First-principles data

GGA-PBEsol run on rock-salt ZnO finished: calculated minimum vertical band gap = 2.216 eV [expt.: ZnO (wurtzite, P63mc): band gap 3.2 eV]